First-principles data

| formula | system | method | remark | isotropic ¹⁷O hyperfine coupling a [MHz] | axial ¹⁷O hyperfine coupling b (A∥ = a + 2b) [MHz] | quadrupole coupling eQVzz/h of ¹⁷O [MHz] | net spin on the atom (in its Voronoi cell) [electrons] |
|---|---|---|---|---|---|---|---|
| ferroelectric orthorhombic HfO$_{2}$ | Hf-site Sc ($\mathrm{Sc_{Hf}}$), charge +1, spin 1, about C1 symmetry, nucleus: O with 3 Hf at 2.06 to 2.16 Å, 2.67 Å from the atom with the most spin | PBEsol on HSE06 geometries | a lower, rearranged state exists; the electron may be partly the host's own | -2.08 | -6.96 | 0.82 | 0.090 |